2H-silver, -1% (0001) biaxial strain | LDA (VWN) | D(E) averaged from about 0.2 eV below to about 0.2 eV above EF 0.287 states/eV per atom | average vF 13.00 10⁵ m/s
hexagonal MoTaS₂Te₂ (P-6m2, No. 187), ε = +1.6% along [0001], all other strain components zero | LDA | D(E) averaged from about 0.2 eV below to about 0.2 eV above EF 0.632 states/eV per atom | strain-induced change in total energy 0.586 meV per atom | uniaxial normal stress (compression negative) 0.814 GPa
tetragonal Hf₄CN₃ (I4/mmm, No. 139), pressurized to 16 GPa | PBEsol | D(E) averaged from about 0.2 eV below to about 0.2 eV above EF 0.246 states/eV per atom
6R-CaSi2 (R-3m) | LDA | D(E) averaged from about 0.2 eV below to about 0.2 eV above EF 0.177 states/eV per atom
monoclinic PtRuNa₄Sb₄ (C2/m, No. 12), ε = +2.25% along [010], all other strain components zero | PBE | D(E) averaged from about 0.2 eV below to about 0.2 eV above EF 0.409 states/eV per atom | strain-induced change in total energy 1.898 meV per atom | uniaxial normal stress (compression negative) 1.199 GPa
WMoTe2S2, sheet, +2.4% biaxial strain in its plane | optB88-vdW | D(E) averaged from about 0.2 eV below to about 0.2 eV above EF 0.356 states/eV per atom | strain-induced change in total energy 15.67 meV per atom | mean in-plane 2D stress (positive = tensile) 2.785 N/m
monoclinic VNbTa₄C₄ (C2/m, No. 12) | PBE | D(E) averaged from about 0.2 eV below to about 0.2 eV above EF 0.375 states/eV per atom
h-Al₂Ti, -3.6% (001) biaxial strain | r2SCAN | D(E) averaged from about 0.2 eV below to about 0.2 eV above EF 0.360 states/eV per atom | strain-induced change in total energy 32.72 meV per atom | direction-averaged in-plane stress σip (positive for tension) -9.824 GPa
β-lithium aluminide, +1.5% biaxial strain in (001), no Poisson relaxation | LDA | D(E) averaged from about 0.2 eV below to about 0.2 eV above EF 0.185 states/eV per atom | average vF 5.493 10⁵ m/s
Ti2TaNbRu4 (P4/mmm), +2.4% biaxial strain in the (001) plane, other dimensions held | PBE | D(E) averaged from about 0.2 eV below to about 0.2 eV above EF 0.836 states/eV per atom | direction-averaged in-plane stress σip (positive for tension) 10.99 GPa
monoclinic In₂Ni₃Sb₂ (Cm, No. 8), +3% (010) biaxial strain | PBE | D(E) averaged from about 0.2 eV below to about 0.2 eV above EF 0.448 states/eV per atom | strain-induced change in total energy 12.51 meV per atom | direction-averaged in-plane stress σip (positive for tension) 3.337 GPa
PtPdSi2 (Pmn21), at 12 GPa | PBE | D(E) averaged from about 0.2 eV below to about 0.2 eV above EF 0.229 states/eV per atom
monoclinic MoNbS₄ (Pm, No. 6) | optB88-vdW | D(E) averaged from about 0.2 eV below to about 0.2 eV above EF 0.507 states/eV per atom
rhombohedral ordered In₀.₂Ga₀.₈Bi (R3m, No. 160) | r2SCAN | D(E) averaged from about 0.2 eV below to about 0.2 eV above EF 0.091 states/eV per atom
tetragonal ZnAgZrC₂ (I-4m2, No. 119), -2.4% biaxial strain in (001), no Poisson relaxation | PBEsol | D(E) averaged from about 0.2 eV below to about 0.2 eV above EF 0.413 states/eV per atom | strain-induced change in total energy 17.88 meV per atom | direction-averaged in-plane stress σip (positive for tension) -6.768 GPa
TiSeTe, two-dimensional (2D) nanosheet, uniaxially strained by -1% along a shortest lattice vector | LDA | D(E) averaged from about 0.2 eV below to about 0.2 eV above EF 0.459 states/eV per atom | strain-induced change in total energy 0.589 meV per atom | uniaxial membrane stress (negative in compression) -0.518 N/m
NaCl-type gallium antimonide | r2SCAN | D(E) averaged from about 0.2 eV below to about 0.2 eV above EF 0.560 states/eV per atom | average vF 11.54 10⁵ m/s
trigonal NbHf₂N₃ (P-3m1, No. 164) | PBEsol | D(E) averaged from about 0.2 eV below to about 0.2 eV above EF 0.315 states/eV per atom
Y2AuAlSe5 (P3m1) | LDA | D(E) averaged from about 0.2 eV below to about 0.2 eV above EF 0.144 states/eV per atom
RbBiO3 (Pm-3m) | LAK | D(E) averaged from about 0.2 eV below to about 0.2 eV above EF 0.337 states/eV per atom
rhombohedral AuPd (R-3m, No. 166), -0.5% (10-10) biaxial strain | WC | D(E) averaged from about 0.2 eV below to about 0.2 eV above EF 0.650 states/eV per atom | average vF 5.129 10⁵ m/s
C15 Ni₂Ca (Fd-3m, No. 227), pressurized to 1.5 GPa | PBE+SOC | D(E) averaged from about 0.2 eV below to about 0.2 eV above EF 0.912 states/eV per atom
Pt2AuAg (C2/m), +3.38% shear strain between [100] and [010] | WC | D(E) averaged from about 0.2 eV below to about 0.2 eV above EF 0.480 states/eV per atom
monoclinic Mo₂W₂Ta (Cm, No. 8) | PBEsol | D(E) averaged from about 0.2 eV below to about 0.2 eV above EF 0.421 states/eV per atom